Calculated properties

rev-vdW-DF2 run on VWRh6 [P-6m2], neutral vacant Rh site (site 1 of 2), 24 atoms per supercell finished: density of states within about 0.4 eV of the Fermi level = 0.742 states/eV per atom
r2SCAN+rVV10 run on YbNi2Ge2 [I4/mmm] (remark: doubtful: the average over energy may be far from the value at the Fermi level itself, and can even change the other way) finished: density of states within about 0.4 eV of the Fermi level = 2.564 states/eV per atom